First-principles data

Crystal  Functional  Result
IrCl(CO)* ⟶ Ir(CO)* + Cl* at the Si-terminated (011) facet of IrSi (lattice constants b < a < c)  rev-vdW-DF2  Ir-Cl distance in the transition state (breaking bond) 2.67 Å; magnitude of the transition state's imaginary frequency (rigid slab) 100 cm-1; net Bader charge on the adsorbate in the transition state -0.85 e; zero-point correction to the forward barrier -0.01 eV
the reaction IrCl(CO)3* + H* → Ir(CO)3* + HCl* on Ir(111)  rev-vdW-DF2  Ir-Cl distance in the transition state (breaking bond) 3.61 Å; Cl-H distance in the transition state (forming bond) 1.36 Å; magnitude of the transition state's imaginary frequency (rigid slab) 77 cm-1; net Bader charge on the adsorbate in the transition state -0.22 e; zero-point correction to the forward barrier -0.06 eV